HfTiGe4(104) surface (space group Amm2) was studied in r²SCAN, where its surface energy γ equals 1.21 J/m2.
The (2-10) surface of CrZr15O32 (space group P1) was studied in r²SCAN, where its surface energy γ equals 1.22 J/m2.
Within r²SCAN, tetragonal TaRu(001) surface is found to have a surface energy γ of 2.61 J/m2.
Within RPBE, PdSnSe2(111) surface (space group Pmn21) is found to have a surface energy γ of 0.20 J/m2.
YCo3Ni2(20-21) surface (space group P6/mmm) was studied in r²SCAN, where its surface energy γ equals 2.06 J/m2.
Ni4Cu4Zn(211) surface (space group I4/mmm) was studied in r²SCAN, where its surface energy γ equals 2.05 J/m2.
Within r²SCAN, Sc5AsSe4(105) surface (space group Immm) is found to have a surface energy γ of 0.53 J/m2.
Within r²SCAN, BaMg2F6(112) surface (space group P4/mmm) is found to have a surface energy γ of 0.61 J/m2.